Formula; Symmetry; Case; Method; Remark; Result
Ni(CH2CHCH2)2_ad → Ni(CH2CHCH2)_ad + CH2CHCH2_ad on H-precovered NiSi2(111) (Si-term., 7.8 H_ad/nm²); -; surface cell area 1.15 nm²; harmonic transition-state theory on RPBE//rev-vdW-DF2; "the layer rearranges into a higher form than its reference, and a lower one may exist; may be too fast, as any rise to the separated fragments isn't counted"; "log10 k_fwd (s⁻¹) at 200 °C 11.3; log10 k_fwd (s⁻¹) at 300 °C 11.8; log10 k_fwd (s⁻¹) at 400 °C 12.0"
bare rutile TiO2(110); -; reaction MeOH → OMe* + H* (dissociative adsorption), 1.15 nm² surface cell; ωB97M-V//r2SCAN+rVV10; "not checked against measurements; sensitive to the slab's thickness"; "reactant adsorption energy (negative if bound) -1.37 eV; energy of reaction, from isolated reactants to product -1.59 eV"
InGaZnO4; P2/m; Hf on In's site next to Li on Zn's site, Ga and Zn ordered in rows, charge +1, spin 1/2, on the In site with 6 O at a mean 2.19 Å, about C1 symmetry, nucleus: In with 6 O at 2.16 to 2.23 Å, 4.63 Å from the atom with the most spin; PBEsol on HSE06 geometries; -; "e²Qq/h of ¹¹⁵In 191 MHz; Voronoi atomic spin population ρ 0.000 electrons"
single Mo impurity atom in amorphous BN with sp² bonding; -; lowest-energy site per supercell, averaged over supercells; PBEsol on r2SCAN geometries; "not checked against measurements; the glass is a bond-switching model; this method may prefer other sites; the guest binds to a flaw of the glass in some cells; inside a band"; triple donor level (3+/2+) above Ev -1.20 eV
amorphous InGaZnO_x (In/Ga/Zn molar ratio 1/4/1); -; "O atom (bonded to 2 Ga and 1 Zn; 3.72 Å from the defect) at interstitial H (charge -1; as H on metal; nearest metals In at 1.9 Å, Ga at 1.9 Å, Zn at 2.6 Å, Ga at 2.8 Å and Zn at 3.1 Å)"; HSE06 on r2SCAN geometries; "such values missed their lab check; a learned potential made the glass; usually not the lowest form at this charge; includes a lasting rearrangement of the glass"; ¹⁷O QCC (C_Q) 4.82 MHz
Al2O3(0001) (α phase, bare surface); -; "band of the antisymmetric Al-O stretch of O bonded to three Al and Hf (mixed with the symmetric Hf-O stretch of O bonded to three Al and Hf; Al-O stretch of O bonded to three Al and Hf; the higher in wavenumber of 2 such; one mode per cell) at the reacting site before the step HfCl3* → HfCl2* + Cl* (earlier: HfCl4 dissociates at its bond to Cl), cell area 1.4 nm²"; r2SCAN+rVV10; other bonds also changed, which the equation doesn't show; "mean length of the bonds involved in the stretch 1.805 Å; bond-projected interatomic force constant in Cartesian coordinates 10.9 eV/Å²; relative contribution of the named vibration to the band 47 %"
MoF6(a) → MoF5(a) + F(a) on the Mo(321) surface with a preadsorbed oxygen density of 10.8 atoms/nm²; -; surface cell area 1.11 nm²; harmonic transition-state theory on optB88-vdW//rev-vdW-DF2; "the same calculation in rev-vdW-DF2 missed its lab check on clean surfaces' barriers; the layer rearranges into a higher form than its reference, and a lower one may exist; it may split as it lands; may be too fast, as any rise to the separated fragments isn't counted; further bonds break past the saddle"; "log10 k_fwd (s⁻¹) at 200 °C 9.3; log10 k_fwd (s⁻¹) at 300 °C 9.8; log10 k_fwd (s⁻¹) at 400 °C 10.2"
Mg diffusion along the coincidence interface of Ir(111) with Ti-terminated TiN(111); -; matched at 16:13 surface cells, rotated by 13.9°, TiN strained by 0.8% and 0.8%; RPBE; "the same calculation in r2SCAN missed its lab check; an idealized interface"; energy penalty for substitutional occupancy by Mg relative to its most stable state there 0.00 eV
Ga-Zn-O in the amorphous phase (Ga:Zn at. ratio 5:1); -; "O atom (bonded to 3 Ga; 4.00 Å from the defect) at interstitial H (charge -1; as a hydroxyl; nearest metals Zn at 2.3 Å, Ga at 2.3 Å, Ga at 2.4 Å, Ga at 2.7 Å and Ga at 3.0 Å)"; r2SCAN meta-GGA; "not checked against measurements; a learned potential made the glass; metals trap two of the electrons; includes a lasting rearrangement of the glass; without the cell's charged background, about 0.2 eV higher per unit of positive charge; with the core hole its sign may differ"; "ΔEB(O 1s, initial state) with respect to the pristine-film O average -0.09 eV; initial-state contribution to the O 1s binding energy shift, referenced to the same atom with no defect present -0.02 eV"
wurtzite Al0.67Sc0.33N(0001) thin-film capacitor with its top and bottom Mo(110) electrodes shorted together; -; 8 cation planes thick, ordered alloy with zigzag chains of the rarer cation, bcc Mo strained to fit the film, single domain, with Y in place of all the outermost cations at its top interface, at the bottom electrode; LDA on r2SCAN+rVV10 geometries; "the same calculation in r2SCAN+rVV10 missed its lab check; an interface reacted; carriers spilled into the film in r2SCAN+rVV10, so barriers and fields reflect a pinned band edge, not the interface; includes any change in the interface's bonding"; switching-induced shift of the electron injection barrier (P away from minus toward the electrode) -0.50 eV
CH2CN* fragmentation step giving CH2* + CN* on a HfN(100) slab with an Hf/N mixed termination; -; -; harmonic transition-state theory on optB88-vdW//rev-vdW-DF2; the same calculation in rev-vdW-DF2 missed its lab check on barriers; "log10 k_fwd (s⁻¹) at 200 °C -2.6; log10 k_fwd (s⁻¹) at 300 °C 0.1; log10 k_fwd (s⁻¹) at 400 °C 2.0; log10(k_rev/s⁻¹) at 300 °C, per site at unit coverages 4.8"
amorphous SiO2 with 4.1 OH per nm²; -; "etch step (*O)2SiF2 + Cl2(g) → (*O)SiClF2 + *OCl (Cl2 breaking the Si-O back bond; once the site has reacted with 1 HF), at the Si that starts bonded to F at 1.57, F at 1.58, O at 1.60 and O at 1.61 Å, whose 1.60 Å bond breaks, 1.45 nm² cell"; r2SCAN+rVV10; "not checked against measurements; one patch of a glass that a learned potential made; one site of one small amorphous model; the surface is metastable, as it has a lower form"; "E_ads of the reactant (negative if bound) -0.47 eV; ΔE_rxn from isolated reactants to product 1.12 eV; net energy change from non-interacting reactants to product at the preferred site among those tested 0.96 eV"
the aqueous cleavage of the Si-N bond of Si(CH3)(OH)2-NHSiH3 (a cluster model of SiCN) by H3PO4 with H3O⁺; -; 3 further explicit waters, etchant at 1 mol/L, its parts already together, associative path; ωB97M-V/SMD//B3LYP-D4; "this method missed its lab check; ωB97M-V's Si-N barriers are far below those from measured etch rates"; "effective activation Gibbs energy at 25 °C (maximum rise above the lowest preceding minimum, reactants included) 42.2 kJ mol⁻¹; log10 of the Eyring rate constant per bond (s⁻¹) at 25 °C and 1 M preassociated etchant 5.4"
gas-phase dissociation AlCl3(NMe3) → AlCl3 + NMe3; -; -; CCSD(T)//ωB97X-D3(BJ); not checked against measurements; bond cleavage energy at 0 K 1.92 eV
amorphous InGaZnO_x (In/Ga/Zn molar ratio 1/3/2); -; Zn atom (bonded to 5 O at 1.95 to 2.33 Å), no defects, quench #6; LAK on r2SCAN geometries; "such values missed their lab check; a learned potential made the glass"; nuclear quadrupole coupling constant C_Q of ⁶⁷Zn 21.6 MHz
In-Zn-O in the amorphous phase (In:Zn at. ratio 1:3); -; "Zn atom (bonded to 4 O; 2.91 Å from the defect) at an O vacancy holding two H (charge +2; as one H on metal and a hydroxyl; the missing O was bonded to 3 In and 1 Zn; nearest metals Zn at 1.7 Å, In at 2.0 Å, In at 2.6 Å, In at 3.0 Å and In at 3.6 Å)"; LAK on r2SCAN geometries; "such values missed their lab check; a learned potential made the glass"; nuclear quadrupole coupling constant C_Q of ⁶⁷Zn -12.5 MHz
4H-SiC; -; phosphorus–scandium defect pair (P_C–Sc_Si), 4H polytype, charge +1, spin 1/2, on the quasi-cubic site of C and the quasi-cubic site of Si, about Cs symmetry, nucleus: C with 4 Si at 1.87 to 1.90 Å, 2.77 Å from the atom with the most spin, mean of 2 alike; HSE06 hybrid DFT; -; "isotropic ¹³C hyperfine coupling constant 18.0 MHz; b(¹³C) (where A∥ = a + 2b) 7.55 MHz; Voronoi atomic spin population ρ 0.068 electrons; integrated s spin density inside the atomic PAW sphere 0.004 electrons; PAW-sphere p spin population of the atom 0.041 electrons"
amorphous HfO2/amorphous SiO2 heterostructure; -; "O atom (bonded to 2 Si at 1.71 to 1.72 Å and 1 Hf at 2.32 Å; 6.2 Å from the defect's centre; 1.4 Å into the amorphous SiO2 from the interface) at interstitial H (charge +1; 1.3 Å into the amorphous HfO2 from the interface) in a stack"; HSE06 ΔSCF; "atoms' shifts narrowly missed their lab check; one small model of the interface; includes a wider rearrangement of the stack"; O 1s core-level shift relative to the same atom in the defect-free structure 0.30 eV
In-Ga-O in the amorphous phase (In:Ga at. ratio 1:2); -; O atom (bonded to 1 In and 2 Ga at 1.84 to 2.22 Å), no defects, quench #8; r2SCAN with semicore states; "such values missed their lab check; a learned potential made the glass"; ¹⁷O QCC (C_Q) 4.52 MHz
short-circuited HfN(110)/Hf0.5Zr0.5O2(001)/HfN(110) capacitor with a ferroelectric Pca2_1 film; -; t = 8 cation planes, cation-ordered alloy, rock-salt HfN strained to lattice-match the film, sharp single-domain model, P measured from the cubic fluorite phase, layers counted from the interface P points away from; r2SCAN+rVV10; "not checked against measurements; the electrode is strained by up to 5.1%"; "out-of-plane component of the cation–anion relative polar displacement for cation layer 2 0.25 Å; out-of-plane component of the cation–anion relative polar displacement for cation layer 3 0.27 Å; out-of-plane component of the cation–anion relative polar displacement for cation layer 4 0.27 Å; out-of-plane component of the cation–anion relative polar displacement for cation layer 5 0.27 Å; out-of-plane component of the cation–anion relative polar displacement for cation layer 6 0.26 Å; out-of-plane component of the cation–anion relative polar displacement for cation layer 7 0.21 Å"
single Pt adatom at a close-packed step on vicinal Nb(110); -; -; DFT (PBEsol); the same calculation in r2SCAN+rVV10 missed its lab check on barriers; "Ea for hopping on the upper terrace 0.561 eV; diffusion barrier for hopping along the lower step edge 0.556 eV; barrier for adatom descent by rolling over the step edge, from the upper-edge site 1.098 eV; ES barrier for descent by hopping, E_saddle(step) − E_saddle(terrace) 0.674 eV; descent saddle-point energy for the exchange mechanism, relative to the upper-edge adsorption site 0.592 eV; Schwoebel barrier for exchange at the step edge (descent saddle less terrace saddle) 0.168 eV"
clean InAs(001)-β2(2×4); -; reaction Sb2(g) → Sb2* (adsorption of a growth species), 2.96 nm² cell; RPBE//r2SCAN+rVV10; not checked against measurements; adsorption energy E(surface + adsorbate) − E(surface) − E(free adsorbate) -0.93 eV
monoclinic ZrO2; No. 14; platinum-on-zirconium substitution (Pt_Zr), net magnetization 1 μB (q = -3), 0 μB (q = -4), metastable geometry for q = -4; DD-r2SCAN; "one charge is never the lowest (negative U); it has rearranged away from the named sites; a lower electronic state was found; the host also self-traps holes; such values missed their lab check"; PL band width W(0 K) for hole capture by the -4 state 0.48 eV
reaction Rh(EtCp)(chd)(g) + 9/2 CH3OH(g) → Rh(s) + 13/2 C2H4(g) + 9/2 HCHO(g); -; chd: 1,3-cyclohexadiene; RPBE//rev-vdW-DF2; this method missed its lab check, putting depositions too far uphill; "E_elec(products) − E_elec(reactants) 5.18 eV; Gibbs free energy of reaction at 200 °C and 1 bar partial pressure of each gas 0.03 eV; Gibbs free energy of reaction at 300 °C and 1 bar partial pressure of each gas -0.88 eV; Gibbs free energy of reaction at 400 °C and 1 bar partial pressure of each gas -1.78 eV"
reaction Ru(cymene)(tmm)* → Ru(cyclo[C(C(CH3)2)CHCHC(CH3)CHCH])(tmm)* + H* on Ru(0001) precovered with 5.0 O per nm²; -; 1.59 nm² cell, cymene: p-cymene, tmm: trimethylenemethane; RPBE//rev-vdW-DF2; the reactant is unbound in this method, so this means little; activation energy from the adsorbed reactant 0.82 eV
amorphous Ga2O3; -; "O atom (bonded to 3 Ga; 2.77 Å from the defect) at interstitial H (charge -1; as H on metal; nearest metals Ga at 1.6 Å, Ga at 2.0 Å, Ga at 3.1 Å, Ga at 3.6 Å and Ga at 3.6 Å)"; r2SCAN meta-GGA; "such values missed their lab check; a learned potential made the glass; usually not the lowest form at this charge"; "¹⁷O QCC (C_Q) 6.35 MHz; asymmetry parameter η of the electric field gradient tensor 0.55"
reaction Sc(cyclo[C(CH2)CHCHCHCH])* → Sc* + cyclo[C(CH2)CHCHCHCH]* on Sc/Si-terminated ScSi(010) (axes c < a < b); -; -; r2SCAN+rVV10//rev-vdW-DF2; this method puts whole depositions too far uphill; reaction energy E_rxn, non-interacting separate adsorbates 1.26 eV
Ni on S's site in free-standing monolayer 1T-SnS2; -; -; rev-vdW-DF2; "the same atoms are lower as another defect; not checked against measurements"; neutral defect formation energy, μ_Ni from fcc Ni, μ_S from α-S 2.26 eV
monoclinic HfO2; -; carbon–calcium defect pair (C_O–Ca_Hf), charge 0, spin 1, on the O site with 3 Hf at a mean 2.08 Å, about C1 symmetry, nucleus: Hf with 6 O at 2.02 to 2.28 Å and 1 C at 2.51 Å, 2.51 Å from the atom with the most spin; PBEsol on HSE06 geometries; the isotropic part lacks core polarization; "isotropic hyperfine coupling constant of ¹⁷⁷Hf 44.8 MHz; dipolar ¹⁷⁷Hf hyperfine coupling constant T (A∥ = a_iso + 2T) 4.52 MHz"
dissociation of aqueous [Sn(C2H3O2)(OH)3(H2O)2] into H⁺ and [Sn(C2H3O2)(OH)4(H2O)]⁻; -; ligand, in any protonation state: acetate; ωB97M-V/SMD//B3LYP-D4 with no outer waters and a literature proton hydration energy; "this method missed its lab check; the method's mean absolute error on like measurements is 4.1 log units"; "pK_a at 25 °C 2.1; ΔG°_rxn(25 °C) 12.1 kJ mol⁻¹"
zincblende InP; -; silicon–vacancy defect pair (Si_In–Va_P), charge +1, spin 1/2, about Cs symmetry, nucleus: Si with 3 P at 2.28 Å, part of the defect and with the most spin; PBEsol on HSE06 geometries; -; Voronoi atomic spin population ρ 0.436 electrons
gaseous Fe(NO)2⁻; -; doublet, anion of: dinitrosyliron; ωB97X-D3(BJ); -; "net Hirshfeld charge on the Fe atom -0.12 e; Hirshfeld charge on each nitrosyl ligand -0.44 e; Hirshfeld spin population on the Fe atom -2.08; Hirshfeld spin population on each nitrosyl ligand 1.54"